DFT results

We ran r2SCAN+D3(BJ) on As2SnSe5 (P1) (remark: without LO-TO splitting) and found that its ω_max(Γ) is 277 1/cm.
When V3S3SeTe2 (Cm) (with the lattice vectors of Mo3S3SeTe2) is calculated with r2SCAN+D3(BJ), the avg. NN distance r_NN is 2.439 Å and the mean V-site bond distance (CN = 6) is 2.491 Å.